{"compound": "3R-MoS2", "space_group": "R3m", "system": "sheet, 3 layers", "method": "PBE+D3(BJ)", "cleaving energy [J/m^2]": 0.55}
{"compound": "rhombohedral BiSbTe₃", "space_group": "R3m, no. 160", "system": "isolated sheet, 1-layer-thick film", "method": "PBE+D3(BJ)", "cleaving energy [J/m^2]": 0.47}